{"compound": "ZnAl2As4", "space_group": "P21", "method": "DD-r2SCANH with spin-orbit coupling", "excess of the least direct gap over the band gap by DD-r2SCANH [eV]": 0.11}
{"compound": "ordoñezite (ZnSb2O6)", "method": "DD-r2SCANH with spin-orbit coupling", "excess of the least direct gap over the band gap by DD-r2SCANH [eV]": 0.02}